Calculated properties

At the r2SCAN+D3(BJ) level, MoAg2 [Immm] shows an E_f of 0.66 eV/atom.

At the LAK level, tetragonal CdHgSeTe [P-4m2] (remark: doubtful: it includes the strain energy of another functional's geometry) shows an E_f of -0.36 eV/atom.